Simulation summary

Compound & Theory & Remark & Result \\
\hline
Pm-3m SrMg(100) on I41/a CaZnF4(001) & r²SCAN+rVV10 with HSE06 band edges & this method failed a lab check: a barrier's change between two metals on one substrate & electron injection barrier 0.47 eV; hole injection barrier 7.35 eV \\
YOF(0001)/Ir(100) stack & r²SCAN+rVV10 & this method missed its lab check & total (electronic + ionic) dielectric constant of the film's bulk phase along the interface normal 11.3; bulk-crystal electronic permittivity of the film material in the film's out-of-plane direction 3.11 \\
MnTe(0001) with a W$_{2}$C(101) overlayer & r²SCAN+rVV10 with HSE06 band edges & this method failed a lab check: a barrier's change between two metals on one substrate & electron injection barrier 0.95 eV; hole injection barrier 0.12 eV \\
CdZnTe$_{2}$(110)/TiIr interface & r²SCAN with HSE06 band edges & this method failed its lab check & electron injection barrier 0.47 eV; hole injection barrier 1.01 eV \\